Within a collision-limit estimate on r²SCAN-D4//PBE0-D3(BJ), the gas-phase reaction TaF4Cl → TaF4 + Cl (remark: not checked against measurements) is found to have a log10 of the upper limit to the high-pressure-limit rate constant (s⁻¹) at 200 °C of -29.8, a log10 of the upper limit to the high-pressure-limit rate constant (s⁻¹) at 300 °C of -21.6 and a log10 of the upper limit to the high-pressure-limit rate constant (s⁻¹) at 400 °C of -15.9.
a free-standing (001) film of 5 cation layers cut from tetragonal (P42/nmc) HfO2 (indexed on a 3.6 × 3.6 × 5.2 Å cell, bare) was studied in one-shot HSE06 on r²SCAN+rVV10 orbitals and geometries (remark: not checked against measurements; it may have no barrier to the lower form; only metastable; the k-mesh can miss a band edge), where its bulk-referenced electron affinity (average of the two surfaces) equals 2.65 eV.
Within r²SCAN + Boltzmann transport, bcc Mo(100) with one adsorbed Mo atom per cell (159 Å² surface cell) (remark: this method missed its lab check; the bare face reconstructs in this cell) is found to have a non-specularity 1 − p of electron scattering (0 if specular) of 0.728, a resistivity size-effect coefficient per surface, Δρ × t, thick-film limit of 9.31 μΩ cm nm, a diffuse surface scattering cross section per defect of 14.9 Å² and an excess ρ·t over the clean surface for a normalized defect density of 1 nm⁻² of 1.91 μΩ cm nm.
Within optB88-vdW//r²SCAN+rVV10, an inhibitor layer of pyridine (bound by pyridine → C5H4N* + ½ H2) on bare copper(111) (in-plane cell area 1.48 nm²) (remark: r2SCAN+rVV10 missed its lab check on layers' densities and losses; the full layer is unfavourable at 200 °C and 100 Pa) is found to have a saturated surface coverage, with filling stopped when sites run out or the energy gain per further molecule is more than 0.5 eV below that of the first of 4.7 molecules per nm².
Within HSE06, S on Si's site in 4H-SiC (space group P63mc) (on the quasi-cubic site of Si, net spin 0 μB at charge 0 and 1 μB at charge -1, in a metastable form at charge 0) (remark: such values missed their lab check) is found to have an E(q = 0, Req of q = -1) − E(q = 0, Req of q = 0) of 0.52 eV, a Huang–Rhys S of the final charge state 0 after a vertical transition at the geometry of charge state -1 of 6.4, an effective vibrational energy ħΩ of the charge 0 state along the 0/-1 configuration coordinate of 76 meV, an effective vibrational energy ħΩ of the charge -1 state along the 0/-1 configuration coordinate of 67 meV and an emission FWHM at 0 K for hole capture in charge state -1 of 0.47 eV.
an isolated pair of neutral He and Fe atoms (lowest electronic state found, spin-unrestricted) was studied in scalar-relativistic r²SCAN, where its ⟨S²⟩(R = 0.6 Å) equals 2.01, its ⟨S²⟩(R = 0.7 Å) equals 1.00, its ⟨S²⟩(R = 0.8 Å) equals 2.02, its ⟨S²⟩(R = 0.9 Å) equals 2.06, its ⟨S²⟩(R = 1 Å) equals 2.16 and its ⟨S²⟩(R = 1.1 Å) equals 2.33.
Y3WB7 (space group No. 63) (at the r2SCAN equilibrium geometry, lattice constants ordered a < c < b) was studied in r²SCAN, where its specific Sharvin conductance, (111) plane equals 0.126 ×10¹⁵ S/m².
the reaction Ir(EtCp)(cod)(g) + 2 chd(g) → Ir(s) + cyclo[C(CHCH3)CHCHCHCH](g) + 10/3 C6H6(g) + 9/2 H2(g) (chd: 1,3-cyclohexadiene, cod: 1,5-cyclooctadiene) was studied in ωB97M(2) with measured sublimation enthalpies (remark: the same calculation in ωB97M-V missed its lab check), where its heat of reaction at 298 K (ΔH) equals 1.88 eV.
Within r²SCAN+rVV10, a C atom (in C2H5O; bonded to 2 H, O and C) of reacted MeCHO (turned into C2H5O (with H from the slab, on Ru)) on Ru(0001), with a full layer of H in fcc hollows (coverage 0.99 per nm²) (remark: other products may be lower) is found to have a shortest C–H bond of 1.09 Å, a longest C-H bond distance of 1.10 Å, an internuclear distance of the carbon-oxygen bond of 1.43 Å, a length of the C–C bond of 1.51 Å and a height relative to the topmost heavy atom of the surface before adsorption of 2.9 Å.
the gas-phase dissociative electron attachment e⁻ + ZnMePh → ZnMe⁻ + Ph was studied in r²SCAN-D4//ωB97X-D3(BJ) (remark: not checked against measurements), where its minimum energy thermochemically required for the reaction at 0 K equals 2.57 eV.
the gas-phase reaction Ga(OEt)3 + NH3 → Ga(NH2)(OEt)2 + EtOH was studied in transition-state theory on CCSD(T)//PBE0-D3(BJ) (remark: not checked against measurements; the saddle lies below the separated products; the reactants first form a complex; the barrier from the reactants' complex may be much higher), where its log10 of the rate per molecule in s⁻¹ at a co-reactant partial pressure of 100 Pa and 200 °C equals 4.6, its log10 of the rate per molecule in s⁻¹ at a co-reactant partial pressure of 100 Pa and 300 °C equals 4.2 and its log10 of the rate per molecule in s⁻¹ at a co-reactant partial pressure of 100 Pa and 400 °C equals 4.0.
CrB-type ScSi was studied in r²SCAN + Boltzmann transport (remark: this method missed its lab check), where its a-axis phonon-limited resistivity at 295 K equals 46.7 μΩ cm, its ρph along the b axis at 295 K equals 29.6 μΩ cm, its electrical resistivity due to phonon scattering at 295 K, current along c equals 8.73 μΩ cm and its phonon-limited electrical resistivity at 295 K, averaged over directions equals 17.7 μΩ cm.
An O atom (neighbours Zn at 2.08 Å (which has 4 O), In at 2.18 Å (6 O), In at 2.19 Å (5 O), In at 2.27 Å (5 O)) in low-density amorphous InGaZnO4 (4.75 g/cm³) (melt-quench model no. 3, without defects) was studied in HSE06 ΔSCF on r²SCAN geometries (remark: not checked against measurements; a learned potential made the glass), where its O 1s chemical shift in binding energy, referenced to the average of all O sites in the defect-free film equals 0.04 eV.
Within r²SCAN, CdTe (space group No. 216) (under uniaxial tension along [100], all other stress components relaxed) is found to have a lateral strain ε_lat parallel to [010] at 1% axial extension of -0.4 %, a lateral strain ε_lat parallel to [010] at 2.5% axial extension of -1.0 %, a lateral strain ε_lat parallel to [010] at 5% axial extension of -1.9 %, a lateral strain ε_lat parallel to [010] at 7.5% axial extension of -2.8 %, a lateral strain ε_lat parallel to [010] at 10% axial extension of -3.7 % and a lateral strain ε_lat parallel to [010] at 12.5% axial extension of -4.5 %.
Within BEEF-vdW + harmonic transition-state theory on rescaled rev-vdW-DF2 geometries and vibrations, F migration toward the Si-terminated (110) face of Mo3Si from below (1.5 F atoms/nm², from the lowest-energy site at a depth of 2.15–4.3 Å to the lowest-energy site within 2.15 Å below the surface) (remark: not checked against measurements) is found to have a lg(k/s⁻¹) at 200 °C of 7.9, a lg(k/s⁻¹) at 300 °C of 8.8 and a lg(k/s⁻¹) at 400 °C of 9.4.
Within HSE06 on r²SCAN geometries, an O atom (bonded to 1 Ga and 3 Zn; 2.48 Å from the defect) at an O vacancy (charge +2; the missing O was bonded to 2 In and 1 Ga; nearest metals In at 2.2 Å, Ga at 2.5 Å, Zn at 3.2 Å, Zn at 3.3 Å and In at 3.3 Å) in amorphous mixed oxide of indium, gallium and zinc in the atomic proportions 5:1:6 (remark: such values missed their lab check; a learned potential made the glass; includes a lasting rearrangement of the glass) is found to have a ¹⁷O quadrupolar coupling constant C_Q of 3.86 MHz.